BEEF-vdW run on monoclinic ordered GaP0.5Sb0.5 [C2/m, monoclinic] finished: formation energy per atom = 0.02 eV atom⁻¹
PET-OMAD-S (machine-learned potential) run on CuAl3Sb2Te2 [P-4m2] finished: formation energy per atom = -0.20 eV atom⁻¹
RPA@r²SCAN run on cubic Sc2AlTl [Fm-3m, cubic] finished: formation energy per atom = -0.31 eV atom⁻¹
PBEsol run on Ba2ErPO6 [Fm-3m] finished: atomic volume = 12.6 A^3/atom